Simulation summary

Crystal; Space group; Method; Result
manganic chloride; C2/c, no. 15; r2SCAN+U+rVV10; magnetic moment 1.00 Bohr magnetons per atom
TlRuF6; R-3m, no. 166; r2SCAN meta-GGA; magnetisation μ_0M computed with the r²SCAN functional 0.00 T
SrPd3H; Pm-3m, no. 221; r2SCAN meta-GGA; heat of formation -0.40 eV per atom
SrIrO3; R-3c, no. 167; r2SCAN meta-GGA; "energy above the convex hull of competing phases 58 meV atom⁻¹; DOS(EF) 0.37 per eV per atom"
Nd2BeSb4; P-4m2, no. 115; r2SCAN+rVV10; "D_calc 7.13 g/cm^3; energy above the convex hull of competing phases -8 meV atom⁻¹; DOS(EF) 0.30 per eV per atom"
NiPd3Pt2Si3; Amm2, no. 38; DFT (PBE); "shear modulus 57 GPa; Young's modulus E 155 GPa"
ScTi3B4N2; R-3m, no. 166; DFT (PBE); "D_calc 4.64 g/cm^3; energy above the convex hull of competing phases 26 meV atom⁻¹; E_coh per atom 6.89 eV per atom; DOS(EF) 0.18 per eV per atom"
Ba(OH)2·3H2O; Pm, no. 6; r2SCAN meta-GGA; "D_calc 3.31 g/cm^3; energy above the convex hull of competing phases 48 meV atom⁻¹; E_coh per atom 3.83 eV per atom"